DFT-LDA predicts that orthorhombic LiInSeTe (I2_12_12_1) has an effective mass of electrons of 0.18 mₑ. GGA-PBE gives PdRuNi2Ge2Si2 (Pm) (at 5 GPa) a cell parameter a of 6.170 Å, a unit-cell parameter b of 3.121 Å, a unit-cell parameter c of 11.26 Å, a crystal density of 8.061 g/cm^3, an average distance from each atom to its closest neighbor of 2.362 Å and a shortest Ni–X distance (X in the first shell) of 2.297 Å. GGA-PBEsol predicts that tetragonal TaRu2Co (P4/mmm) has a second-order elastic constant C13 of 243.2 GPa, a second-order elastic constant C33 of 406.6 GPa, a second-order elastic constant C44 of 193.7 GPa, a Drude ħω_p (rms average over x, y and z) of 6.588 eV, a basal-plane Drude plasma energy ħω_p of 6.618 eV and an intraband plasma frequency ω_p (E ∥ c) of 6.529 eV. BLYP predicts that L12 LuGa3 (+4.5% [111] uniaxial strain) has a softest optical mode frequency at q = 0 (negative if unstable) of 86.10 cm⁻¹. GGA-PBEsol predicts that rhombohedral ZnSnPAs (R3m) has a density of states within about 0.2 eV of the Fermi energy of 0.126 states/eV per atom. GGA-PBEsol predicts that a sheet of HfSnS2Se2 has a ΔH_f of -0.87 eV atom⁻¹. PW91 predicts that trigonal lithium hexafluorostannate (Li2SnF6) (P-31m) (+1% [11-20] uniaxial strain) (remark: doubtful) has a direction-averaged hole mass m_h (harmonic mean) of 2.574 mₑ. WC gives rhombohedral aluminum fluoride an effective mass of electrons of 0.60 mₑ.